Crystal	Space group	Case	Functional	Remark	Result
HgPSe3	C2/c	freestanding sheet, 2L	r2SCAN+D3(BJ)	-	mean nearest-neighbor separation 2.265 Å; geometric thickness (center to center of the outermost atoms) 11.13 Å; avg. interlayer spacing 6.798 Å
(1 1 1) bcc iron surface	-	4.9 Å thick film	PBEsol	-	mean nearest-neighbor separation 2.368 Å; slab thickness between the outermost nuclei 3.795 Å; closest atom–atom distance 2.331 Å
(0 1 0) Ga2AlInS6 surface	Cm	3.7 Å thick film	PBEsol	-	mean nearest-neighbor separation 2.256 Å; slab thickness between the outermost nuclei 3.734 Å; closest atom–atom distance 2.208 Å
(1 1 0) InYN2 surface	P4/mmm	7.2 Å thick film	PBEsol	-	mean nearest-neighbor separation 2.321 Å; slab thickness between the outermost nuclei 4.757 Å; closest atom–atom distance 2.281 Å
(0001) C40 tantalum disilicide surface	-	6.6 Å thick film	PBEsol	-	mean nearest-neighbor separation 2.587 Å; slab thickness between the outermost nuclei 4.510 Å; closest atom–atom distance 2.538 Å
Co (cobalt)	-	slab model of the (0001) surface, roughly 14 Å in thickness, outermost Co sites occupied by Rh	PBE	-	mean nearest-neighbor separation 2.481 Å; geometric thickness (center to center of the outermost atoms) 12.34 Å; distance from a substituted site to the nearest host atom in the film 2.578 Å
RuIrNiCu	Pmm2	(110) surface, 8.7 Å film	PBE	-	mean nearest-neighbor separation 2.549 Å; slab thickness between the outermost nuclei 6.649 Å; closest atom–atom distance 2.533 Å
InGaAl2S6	Cm	(010) surface, 3.7 Å film	PBEsol	-	mean nearest-neighbor separation 2.227 Å; slab thickness between the outermost nuclei 3.709 Å; closest atom–atom distance 2.169 Å
(1 1 0) body-centered cubic molybdenum surface	-	15.7 Å thick film	PBE	-	mean nearest-neighbor separation 2.686 Å; slab thickness between the outermost nuclei 13.21 Å; closest atom–atom distance 2.648 Å
Si3C2Ge	I-4m2	(100) surface, 4.9 Å film	PBEsol	-	mean nearest-neighbor separation 1.950 Å; slab thickness between the outermost nuclei 4.641 Å; closest atom–atom distance 1.822 Å
(0 0 1) Pb3Se2Te surface	Immm	6.6 Å thick film	r2SCAN	-	mean nearest-neighbor separation 3.084 Å; slab thickness between the outermost nuclei 4.377 Å; closest atom–atom distance 3.048 Å
(1 0 0) Lu2Si3N4O3 surface	P-421m	7.6 Å thick film	PBE	-	mean nearest-neighbor separation 1.731 Å; slab thickness between the outermost nuclei 6.354 Å; closest atom–atom distance 1.585 Å
(1 0 0) Au3Pd surface	C2/m	9.4 Å thick film	PBE	-	mean nearest-neighbor separation 2.859 Å; slab thickness between the outermost nuclei 7.130 Å; closest atom–atom distance 2.829 Å
(10-10) Zn3SnMg2S3Se3 surface	P31m	6.0 Å thick film	PBE	-	mean nearest-neighbor separation 2.407 Å; slab thickness between the outermost nuclei 4.981 Å; closest atom–atom distance 2.293 Å
GeSi2C2Sn	P3m1	(11-20) surface, 6.9 Å film	LDA	-	mean nearest-neighbor separation 1.960 Å; slab thickness between the outermost nuclei 6.788 Å; closest atom–atom distance 1.774 Å
TiNbSi2	Immm	(100) surface, 5.4 Å film	PBE	-	mean nearest-neighbor separation 2.584 Å; slab thickness between the outermost nuclei 3.675 Å; closest atom–atom distance 2.556 Å
BiSbSe2Te	R3m	freestanding sheet, 2L	PBE+D3(BJ)	-	mean nearest-neighbor separation 2.899 Å; geometric thickness (center to center of the outermost atoms) 16.86 Å; avg. interlayer spacing 9.641 Å
(11-20) Al2CTe surface	R3m	3.6 Å thick film	PBEsol	-	mean nearest-neighbor separation 2.062 Å; slab thickness between the outermost nuclei 2.692 Å; closest atom–atom distance 1.868 Å
tetragonal Mn2As	P4/nmm	(001) surface, 19.0 Å film	PBE	-	mean nearest-neighbor separation 2.465 Å; slab thickness between the outermost nuclei 16.62 Å; closest atom–atom distance 2.428 Å
(0 1 0) monoclinic niobium ditelluride surface	-	5.5 Å thick film	PBEsol	-	mean nearest-neighbor separation 2.673 Å; slab thickness between the outermost nuclei 4.141 Å; closest atom–atom distance 2.563 Å
(0 1 0) NiFeB2 surface	P21/m	7.5 Å thick film	PBEsol	doubtful	mean nearest-neighbor separation 1.921 Å; slab thickness between the outermost nuclei 5.935 Å; closest atom–atom distance 1.761 Å
(11-20) Cd2CaAs2 surface	P-3m1	4.5 Å thick film	PBE	-	mean nearest-neighbor separation 2.744 Å; slab thickness between the outermost nuclei 2.549 Å; closest atom–atom distance 2.692 Å
(0 1 0) Al2GaAs2P surface	Cm	8.0 Å thick film	PBE	-	mean nearest-neighbor separation 2.393 Å; slab thickness between the outermost nuclei 6.560 Å; closest atom–atom distance 2.342 Å
(1 1 0) cubic FeVSb surface	-	6.1 Å thick film	PBE	doubtful	mean nearest-neighbor separation 2.477 Å; slab thickness between the outermost nuclei 4.565 Å; closest atom–atom distance 2.400 Å
(11-20) CdPbTe2 surface	R-3m	6.7 Å thick film	PBE	-	mean nearest-neighbor separation 2.942 Å; slab thickness between the outermost nuclei 4.576 Å; closest atom–atom distance 2.817 Å
(1 0 0) theta-alumina surface	C2/m	11.6 Å thick film	PBE	-	mean nearest-neighbor separation 1.800 Å; slab thickness between the outermost nuclei 9.709 Å; closest atom–atom distance 1.763 Å
(0 1 0) RuY3 surface	Pnma	9.1 Å thick film	PBEsol	-	mean nearest-neighbor separation 2.750 Å; slab thickness between the outermost nuclei 7.729 Å; closest atom–atom distance 2.700 Å
(0 1 0) W3GeSi5 surface	Fmm2	20.7 Å thick film	PBE	-	mean nearest-neighbor separation 2.576 Å; slab thickness between the outermost nuclei 18.59 Å; closest atom–atom distance 2.514 Å
RbAsF6 (rubidium hexafluoroarsenate)	R-3	(11-20) face, 3.9 Å thick film	PBE	-	mean nearest-neighbor separation 1.921 Å; slab thickness between the outermost nuclei 2.510 Å; closest atom–atom distance 1.772 Å
(1 1 0) Al3Co surface	P4/mmm	5.8 Å thick film	PBE	-	mean nearest-neighbor separation 2.525 Å; slab thickness between the outermost nuclei 4.060 Å; closest atom–atom distance 2.410 Å
Ru2GeSi	-	(100) film, about 10 Å thick, with Sn for the outermost Ge	PBE	-	mean nearest-neighbor separation 2.459 Å; geometric thickness (center to center of the outermost atoms) 8.851 Å; distance from a substituted site to the nearest host atom in the film 2.683 Å
(11-20) ZnMgO2 surface	P-6m2	3.5 Å thick film	r2SCAN	-	mean nearest-neighbor separation 1.932 Å; slab thickness between the outermost nuclei 2.110 Å; closest atom–atom distance 1.922 Å